When a substitutional scandium dopant (ScTa) in bcc elemental tantalum (1/32 substitution) is calculated with PET-OMat-S (machine-learned potential), the substitution energy is 0.94 eV.